DFT results

With r²SCAN on r²SCAN+rVV10 geometries, we obtain for one Cl2 molecule in phosphosilicate glass (PSG) with P:Si = 1:8 (Si₃₂P₄O₇₄ model) (single-cell bottleneck in a ring containing 9 silicon, 1 phosphorus and 10 oxygen atoms, center-to-nearest-atom distance 1.9 Å in the pristine glass, closest approach 2.76 Å between Cl and O) (remark: not checked against measurements; the glass is a bond-switching model) a bottleneck energy of the easiest permeation path through the glass, relative to the permeant in vacuum of 1.94 eV and a diffusion barrier (highest point on the lowest-barrier path through the glass, relative to the lowest-energy site) of 1.54 eV.
Calculations on one CO molecule in Si₂₇C₁₈O₄₅H₅₄ supercell representing low-k OSG (SiCOH) with 2 terminal methyls per 3 Si (diffusion bottleneck in a single cell, its center 1.86 Å from the closest atom of the guest-free glass, closest contact d(C–H) = 2.44 Å) with r²SCAN+rVV10 (remark: not checked against measurements; the glass is a bond-switching model) yield a bottleneck energy of the easiest permeation path through the glass, relative to the permeant in vacuum of 0.13 eV, a diffusion barrier (highest point on the lowest-barrier path through the glass, relative to the lowest-energy site) of 0.40 eV and a permeation-barrier zero-point correction ΔE_ZPE of 0.03 eV.
Calculations on one H2O molecule in amorphous SiOₓ with x = 1.75 (modelled as Si40O70) (at one cell's bottleneck, in a ring of 11 Si and 9 O atoms, centred 2.03 Å from the nearest atom of the undisturbed glass, closest contact H to O 1.68 Å) with r²SCAN on r²SCAN+rVV10 geometries (remark: not checked against measurements; the glass is a bond-switching model) yield a bottleneck energy of the easiest permeation path through the glass, relative to the permeant in vacuum of 0.48 eV and a diffusion barrier (highest point on the lowest-barrier path through the glass, relative to the lowest-energy site) of 0.80 eV.
Calculations on one Ne atom in SiO₂ (amorphous, ordinary density, from bond switching) (at the bottleneck of one simulation cell, within a ring of 7 Si and 7 O, centered 2.39 Å from the nearest atom of the unperturbed glass, shortest contact Ne···O 2.49 Å) with r²SCAN+rVV10 (remark: this method missed its lab check on average over such films; the glass is a bond-switching model; the top is approximate, as no saddle converged) yield a bottleneck energy of the easiest permeation path through the glass, relative to the permeant in vacuum of 0.10 eV, a diffusion barrier (highest point on the lowest-barrier path through the glass, relative to the lowest-energy site) of 0.25 eV and a permeation-barrier zero-point correction ΔE_ZPE of 0.02 eV.
Calculations on one NO molecule in C₉₆H₅₄ model of a-C:H at 36 at% H with PBE0-D3(BJ) on r²SCAN+rVV10 geometries (remark: not checked against measurements; the glass is a bond-switching model; the search can miss sites where the gas takes an electron or reacts; in some cells a lower path may be missing, or the barrier is only a lower bound for its path, or the gas reacts beyond the saddle) yield a permeation energy barrier ΔE_perm (top of the easiest pathway through the glass, with the free gas as zero), median value for 5 cells of 1.38 eV and a 5-cell median of the bottleneck energy on the easiest diffusion path through the glass, relative to the most stable site of 1.37 eV.
Calculations on one NO molecule in Si₂₈B₆P₄O₇₅ glass (a borophosphosilicate with Si, B and P in the atomic proportions 14:3:2) (in the ring of 5 Si, 3 B, 2 P and 10 O atoms forming one cell's bottleneck, centered 1.93 Å from the closest atom of the undeformed glass, with a closest contact of 2.33 Å between N and O) with r²SCAN on r²SCAN+rVV10 geometries (remark: not checked against measurements; the glass is a bond-switching model; the search can miss sites where the gas takes an electron or reacts) yield a bottleneck energy of the easiest permeation path through the glass, relative to the permeant in vacuum of 0.94 eV and a diffusion barrier (highest point on the lowest-barrier path through the glass, relative to the lowest-energy site) of 1.09 eV.
With PBE0-D3(BJ) on r²SCAN+rVV10 geometries, we obtain for one H2O molecule in organosilicate glass (SiCOH) with one methyl group to each Si (modelled as Si22C22O33H66) (at one cell's bottleneck, centred 1.9 Å from the nearest atom of the undisturbed glass, closest contact H to H 1.97 Å) (remark: not checked against measurements; the glass is a bond-switching model; a lower path may be missing) a bottleneck energy of the easiest permeation path through the glass, relative to the permeant in vacuum of -0.17 eV and a diffusion barrier (highest point on the lowest-barrier path through the glass, relative to the lowest-energy site) of 0.38 eV.
With rev-vdW-DF2 on r²SCAN+rVV10 geometries, we obtain for one Ne atom in hydrogenated amorphous silicon carbonitride (SiCN:H) with 21% H (modelled as Si46N32C26H28) (at one cell's bottleneck, in a ring of 8 Si, 4 C and 4 N atoms, centred 1.64 Å from the nearest atom of the undisturbed glass, closest contact Ne to H 1.97 Å) (remark: not checked against measurements; the glass is a bond-switching model; the top is approximate, as no saddle converged) a bottleneck energy of the easiest permeation path through the glass, relative to the permeant in vacuum of 0.89 eV and a diffusion barrier (highest point on the lowest-barrier path through the glass, relative to the lowest-energy site) of 1.02 eV.
Calculations on one He atom in amorphous TiO2 (at one cell's bottleneck, in a ring of 5 Ti and 5 O atoms, centred 1.63 Å from the nearest atom of the undisturbed glass, closest contact He to O 2.17 Å) with r²SCAN+rVV10 (remark: not checked against measurements; a learned potential made the glass; bonds of the glass change) yield a bottleneck energy of the easiest permeation path through the glass, relative to the permeant in vacuum of 0.94 eV, a diffusion barrier (highest point on the lowest-barrier path through the glass, relative to the lowest-energy site) of 0.92 eV and a permeation-barrier zero-point correction ΔE_ZPE of 0.06 eV.
With PBE0-D3(BJ) on r²SCAN+rVV10 geometries, we obtain for one He atom in carbon-doped oxide (SiCOH) with one CH3 for every three Si (amorphous Si₃₀C₁₀O₅₅H₃₀ model) (at the bottleneck found in one amorphous cell, encircled by 13 Si and 13 O atoms, centered 1.6 Å from the closest unperturbed network atom, He and H making the closest contact at 2.15 Å) (remark: not checked against measurements; the glass is a bond-switching model) a bottleneck energy of the easiest permeation path through the glass, relative to the permeant in vacuum of 0.15 eV and a diffusion barrier (highest point on the lowest-barrier path through the glass, relative to the lowest-energy site) of 0.19 eV.
Calculations on one HCl molecule in H-containing amorphous SiOCN (11 at.% H, simulated as Si₄₀O₄₀N₁₈C₁₀H₁₄) (in the ring of 10 Si, 3 C, 2 N and 5 O atoms forming one cell's bottleneck, centered 2.26 Å from the closest atom of the undeformed glass, with a closest contact of 1.34 Å between H and O) with r²SCAN on r²SCAN+rVV10 geometries (remark: not checked against measurements; the glass is a bond-switching model; for the intact gas, which may also react with the glass) yield a bottleneck energy of the easiest permeation path through the glass, relative to the permeant in vacuum of 1.42 eV and a diffusion barrier (highest point on the lowest-barrier path through the glass, relative to the lowest-energy site) of 1.72 eV.
With PBE0-D3(BJ) on r²SCAN+rVV10 geometries, we obtain for one NH3 molecule in H-containing amorphous SiBCN (8 at.% H, simulated as Si₂₈B₂₄N₅₄C₈H₁₀) (in the ring of 3 Si, 4 B, 1 C and 6 N atoms forming one cell's bottleneck, centered 1.67 Å from the closest atom of the undeformed glass, with a closest contact of 1.84 Å between H and N) (remark: not checked against measurements; the glass is a bond-switching model; for the intact gas, which may also react with the glass; a lower path may be missing) a bottleneck energy of the easiest permeation path through the glass, relative to the permeant in vacuum of 1.50 eV and a diffusion barrier (highest point on the lowest-barrier path through the glass, relative to the lowest-energy site) of 2.71 eV.